DFT results

PBEsol gives N2NiOSr3 (P4/mmm) (+1.5% equibiaxial strain in (001)) a total magnetic moment per atom of 0.00 μB/atom.